First-principles data

Crystal; Case; Functional; Remark; Result
polar orthorhombic (Pca21) HfO2 with Al on 6.25% of the cation sites and Nb on 6.25% of the cation sites; stress-free, one quasi-random Hf28Al2Nb2O64 cell, uniform polarization reversal with oxygen crossing the cation planes, through Pbcm; HSE06 on r²SCAN+rVV10 geometries; -; calculated VBM–CBM gap (at the transition state) 4.73 eV
rock-salt GaN co-doped with 4.17 at.% Mg and 4.17 at.% Si (cation basis); unstressed, disorder represented by a single Ga44Mg2Si2N48 quasirandom cell; HSE06 on r²SCAN+rVV10 geometries; this method missed its lab check; calculated VBM–CBM gap (counting any defect levels) 1.97 eV
wurtzite AlN with 50% Ga on the cation sublattice; 0 GPa, one Al24Ga24N48 quasirandom supercell, spatially uniform +P to −P switching through P6_3/mmc; HSE06 on r²SCAN+rVV10 geometries; -; calculated VBM–CBM gap (at the transition state) 3.60 eV
Zr-substituted brookite TiO2 (2 Zr replacing Ti per 8 formula units); one quasi-random cell, stress-free, space group Pc; HSE06 on r²SCAN+rVV10 geometries; "not checked against measurements; the brookite cell's phonons weren't tested"; calculated VBM–CBM gap 4.19 eV
tetragonal (P42/nmc) HfO2 co-doped with 3.12 at.% La and 3.12 at.% Nb (cation basis); unstressed, disorder represented by a single Hf30LaNbO64 quasirandom cell; r²SCAN; "not checked against measurements; the tetragonal cell is distorted, and is tetragonal only on average"; calculated VBM–CBM gap (counting any defect levels) 3.59 eV
polar o-ZrO2 with 3.12% of the cations replaced by Ca and 1.56% of the O sites left vacant as compensation; (111) thin film under -1% biaxial strain, one quasirandom Zr31CaO63 supercell; HSE06 on r²SCAN+rVV10 geometries; not checked against measurements; calculated VBM–CBM gap (counting any defect levels) 5.04 eV
halite-type AlN with scandium replacing 41.7% of the host cations; unstressed, disorder represented by a single Al28Sc20N48 quasirandom cell; HSE06 on r²SCAN+rVV10 geometries; this method missed its lab check; calculated VBM–CBM gap (counting any defect levels) 2.21 eV
180° DW on (010) in o-ZrO2 (Pca21); tetragonal pattern retained, polar layers in registry, +1% biaxial strain perpendicular to the polar axis; HSE06 on r²SCAN+rVV10 geometries; not checked against measurements; "calculated VBM–CBM gap (of a single domain, on the supercell's k-mesh) 5.53 eV; calculated VBM–CBM gap (with the walls, on the supercell's k-mesh) 5.49 eV; VBM position relative to the single-domain VBM 0.07 eV; conduction band edge energy referenced to the single-domain conduction band edge 0.04 eV"